{"compound": "Cs3RbCd4O2Se4", "space_group": "P1", "method": "hybrid DFT (HSE06)", "theoretical density [g/cc]": 5.118, "mean NN distance [Å]": 2.568, "a [Å]": 7.062, "b-axis lattice constant [Å]": 7.798, "lattice parameter c [Å]": 8.749, "average distance from Cs to its 2 nearest neighbors [Å]": 3.150}
{"compound": "V3Te4Se2", "space_group": "Cm", "method": "r2SCAN+D3(BJ)", "theoretical density [g/cc]": 6.630, "mean NN distance [Å]": 2.524, "a [Å]": 13.98, "b-axis lattice constant [Å]": 3.479, "lattice parameter c [Å]": 9.198, "conventional unit cell angle β [degrees]": 113.1}
{"compound": "Fe4Co3NiPt4 intermetallic", "space_group": "Imm2", "method": "DFT (r2SCAN)", "theoretical density [g/cc]": 13.32, "mean NN distance [Å]": 2.458, "a [Å]": 4.124, "b-axis lattice constant [Å]": 10.50, "lattice parameter c [Å]": 7.137, "average distance from Co to its 11 nearest neighbors [Å]": 2.609}
{"compound": "KReCl5F", "space_group": "I4mm", "method": "DFT (r2SCAN)", "theoretical density [g/cc]": 2.348, "mean NN distance [Å]": 2.240, "a [Å]": 7.094, "lattice parameter c [Å]": 11.85, "avg. NN distance (F) [Å]": 1.945, "avg. NN distance (Cl) [Å]": 2.308}